DFT results

HfTiVTe6 (#156) was studied in LDA, where its total magnetic moment per atom equals 0.10 μB/atom. Li3Ga (#225) was studied in PBE+D3 (remark: without LO-TO splitting), where its highest-frequency Γ mode without LO–TO splitting equals 404 cm⁻¹. cubic SrVO3 (#221) (spins ferromagnetic) was studied in r²SCAN (remark: doubtful), where its total magnetic moment per atom equals 0.20 μB/atom. Within PBEsol, AuInO2 (R-3m) is found to have a ΔH_f of -1.04 eV per atom. Within GFN1-xTB (tight binding), Ga2AlP3 (#119) is found to have a G_VRH of 37.89 GPa, a Young's modulus (Voigt–Reuss–Hill average) of 96.14 GPa, an elastic tensor component C11 of 126.6 GPa, an elastic tensor component C12 of 29.80 GPa, an elastic tensor component C13 of 51.83 GPa and an elastic tensor component C33 of 103.7 GPa. Within PBE+SOC, a 2D form of TiSnS4 (+3% biaxial strain in its plane) is found to have an IP of 6.60 eV. TiNb2CN2 (#156) was studied in r²SCAN, where its unit-cell parameter a equals 3.083 Å, its lattice constant c equals 7.684 Å, its ρ equals 7.185 g/cm^3 and its nearest-neighbor distance averaged over all atoms equals 2.178 Å. Within PBE, Na3Fe3NiO8 (#166) (remark: doubtful) is found to have a total magnetic moment per atom of 0.20 μB/atom.